Calculated properties

crystal & symmetry & theory & resistivity times mean free path along worst axis [×10⁻¹⁶ Ω m²] \\
\hline
La2NiAuZn & P21/m & r2SCAN meta-GGA & 25.6 \\